grain boundary self-diffusion along the (11-21)[1-100] symmetric tilt boundary in hcp Ti was studied in RPBE (remark: the same calculation in r2SCAN missed its lab check), where its formation energy of the Ti vacancy equals 1.52 eV.